Simulation summary

Within r2SCAN+rVV10, S diffusion along the coincidence interface of Cu(111) with two sheets of 2H-MoS2 (matched at 19:12 surface cells, rotated by 6.6°, MoS2 strained by -0.2% and -0.2%) (remark: the same calculation in r2SCAN missed its lab check; an idealized interface) is found to have a migration energy of the substitutional sulfur–copper vacancy complex along [-101] of 0.82 eV and a migration energy of the substitutional sulfur–copper vacancy complex along [1-21] of 0.82 eV.